Simulation summary

## Cd3Zn3S4Te2 in Cm, neutral Zn-on-Cd antisite (site 3 of 3), 36-atom cell
B3LYP+SOC results
calculated max. energy gap near E$_F$: 1.402 eV
calculated gap between the highest occupied and lowest unoccupied levels: 1.402 eV

## TiMg$_2$O$_4$ in P4$_1$22, Ga replacing Mg (Ga$_\text{Mg}$) (6-fold site), on 1 of 8 sublattice sites
RS-DDH results
calculated max. energy gap near E$_F$: 4.019 eV
calculated gap between the highest occupied and lowest unoccupied levels: 0.000 eV
total magnetic moment per cell: 1 Bohr magnetons
maximum spin magnetic moment on a single atom: 0.431 Bohr magnetons